Simulation summary

- ordered Si$_{0.5}$Ge$_{0.5}$ (space group P6$_{3}$/mmc): PBE density of states within about 0.2 eV of the Fermi level 0.362 states/eV per atom